Within HSE06 hybrid DFT, Ag on In's site in wurtzite InN (P63mc) is found to have a nearest-neighbour distance dNN of Ag (neighbour: N), charge +2 of 2.06 Å, an Ag off-site displacement, q = +2 of 0.87 Å, a nearest-neighbour distance dNN of Ag (neighbour: N), charge 0 of 2.22 Å and an Ag off-site displacement, q = 0 of 0.07 Å.